formula, case, method, remark, result
elementary step CH₂CH* + * → CH₂* + CH* on Ir(211), -, rev-vdW-DF2, not checked against measurements, ΔrE for separately adsorbed species -0.21 eV
dissociation of adsorbed Al(CH₃)F₂ into adsorbed Al(CH₃)F and F on Ru(0001), -, r²SCAN+rVV10//rev-vdW-DF2, this method puts whole depositions too far uphill, ΔrE for separately adsorbed species 0.74 eV
"Si(111), with one F on each top Si atom", "etch step (*Si)3SiF + CF3(g) → (*Si)2SiF(CF3) + *Si• (CF3• breaking the Si-Si back bond), 1.15 nm² cell", RPBE//r²SCAN+rVV10, not checked against measurements; its electronic state is in doubt, reaction energy from the separated reactants to the product 0.64 eV
reaction CH* → C* + H* on Al-terminated θ-CuAl2(001), -, RPBE//rev-vdW-DF2, not checked against measurements, ΔrE for separately adsorbed species 1.08 eV